Computed values

crystal, space group, method, cell volume per atom [A^3/atom]
Hf12GaC9Bi6, P-31m, DFT-r2SCAN, 18
SrBa2Na6Te6, R-3, r2SCAN+rVV10, 35
Al2GaCuLi2Ge6N12, Pc, DFT-r2SCAN, 11
TiSnO3, P6322, r2SCAN+rVV10, 15